First-principles data

crystal; space group; case; functional; result; expt.
WMoTe4; -; sheet; PBE; lowest optical phonon frequency at Γ (imaginary shown as negative) 71.81 cm-1; -
YAl3N4; #156; in the unit cell of InAl3N4; PBE; "lowest optical phonon frequency at Γ (imaginary shown as negative) 71.77 cm-1; average high-frequency dielectric constant 5.674"; -
t-tellurium; -; uniaxially strained by -1.5% along [11-20]; PBE; lowest optical phonon frequency at Γ (imaginary shown as negative) 77.48 cm-1; -
ScZnTl; #194; -; MACE-MPA-0 (machine-learned potential); lowest optical phonon frequency at Γ (imaginary shown as negative) -65.79 cm-1; -
ordered Ge0.25Si0.75; #11; at 3 gigapascals; PBE; lowest optical phonon frequency at Γ (imaginary shown as negative) 63.31 cm-1; -
antifluorite lithium telluride; -; +2.25% [001] uniaxial strain, lateral dimensions fixed; PBEsol+D3(BJ); lowest optical phonon frequency at Γ (imaginary shown as negative) 284.3 cm-1; -
tin monoselenide; -; ultrathin sheet; PBE; lowest optical phonon frequency at Γ (imaginary shown as negative) 47.12 cm-1; -
GeSi5; #44; -; GFN1-xTB (tight binding); lowest optical phonon frequency at Γ (imaginary shown as negative) 100.4 cm-1; -
Sn4ZrGe5; #160; -; MACE-MPA-0 (machine-learned potential); lowest optical phonon frequency at Γ (imaginary shown as negative) 17.85 cm-1; -
ordered Sr0.5Ca0.5O; #166; at 6 gigapascals; PBE; lowest optical phonon frequency at Γ (imaginary shown as negative) 146.1 cm-1; -
hexagonal close-packed yttrium; -; -; PBEsol; lowest optical phonon frequency at Γ (imaginary shown as negative) 89.57 cm-1; -
MgScSe2I; #119; -; PBE; lowest optical phonon frequency at Γ (imaginary shown as negative) 18.15 cm-1; -
tetradymite-type Sb2SeTe2; R-3m; -; PET-OMat-S+D3(BJ) (machine-learned potential); lowest optical phonon frequency at Γ (imaginary shown as negative) 44.61 cm-1; -
CuPt-ordered In0.5Ga0.5Sb; -; -2% isotropic strain within the (0001) plane; PET-OMat-S (machine-learned potential); lowest optical phonon frequency at Γ (imaginary shown as negative) 32.22 cm-1; -
germanium(II) chloride; -; ultrathin sheet; PBEsol; lowest optical phonon frequency at Γ (imaginary shown as negative) 61.07 cm-1; -
1T-HfS2; P-3m1; -; r²SCAN+rVV10; lowest optical phonon frequency at Γ (imaginary shown as negative) 159.2 cm-1; -
YScAlN3; #156; -; r2SCAN; "lowest optical phonon frequency at Γ (imaginary shown as negative) 145.9 cm-1; average high-frequency dielectric constant 8.063"; -
rocksalt barium sulphide; -; uniaxially strained by +1% along [001]; PBE; "lowest optical phonon frequency at Γ (imaginary shown as negative) 124.2 cm-1; average high-frequency dielectric constant 4.791"; unstrained BaS (rock-salt, Fm-3m): electronic permittivity = 4.5
La2YScO6; #156; -; PBEsol; lowest optical phonon frequency at Γ (imaginary shown as negative) 70.01 cm-1; -
fluorite-type barium chloride; -; -; PBEsol; "lowest optical phonon frequency at Γ (imaginary shown as negative) 130.2 cm-1; average high-frequency dielectric constant 3.045; mean long-wavelength refractive index 1.745; extraordinary minus ordinary refractive index 0.000"; BaCl2 (α, Pnma): refractive index = 1.73 (at 589 nm)
PdTe2; P-3m1; at 8 GPa; r2SCAN; lowest optical phonon frequency at Γ (imaginary shown as negative) 91.66 cm-1; -
La2PbSnO6; #148; in the unit cell of La2PbTiO6; PBEsol; "lowest optical phonon frequency at Γ (imaginary shown as negative) 66.10 cm-1; average high-frequency dielectric constant 5.347; mean long-wavelength refractive index 2.312; extraordinary minus ordinary refractive index -0.189"; -
ordered Mg0.8Hg0.2Te; #44; -; PBE; "lowest optical phonon frequency at Γ (imaginary shown as negative) 23.77 cm-1; average high-frequency dielectric constant 6.706; mean long-wavelength refractive index 2.590"; -
MoSeTe; -; ultrathin sheet, biaxial in-plane strain ε = +4.8%; MACE-MPA-0 (machine-learned potential); lowest optical phonon frequency at Γ (imaginary shown as negative) 119.3 cm-1; -